| crystal | case | theory | ionisation energy [eV] |
|---|---|---|---|
| antifluorite potassium sulfide | (111) surface plane, 12.7 Å thick film | PBEsol | 3.27 |